Calculated properties

Calculations on a Ga atom (with a share of the trapped electrons; neighbours O at 1.90, 1.90, 2.23 and 2.30 Å; nearest metal Ga at 2.62 Å; 1.48 Å from the defect) at an O vacancy (charge 0; the missing O was bonded to 2 Ga and 1 Zn; nearest metals Ga at 1.5 Å, Ga at 1.5 Å, Zn at 2.3 Å, Ga at 2.9 Å and Ga at 3.3 Å) in amorphous Ga-Zn mixed oxide with a molar Ga-to-Zn ratio of 2:1 with r²SCAN ΔSCF (remark: not checked against measurements; a learned potential made the glass) yield a core-level Ga 2p binding-energy shift (relative to its element's mean in the defect-free film) of 0.09 eV.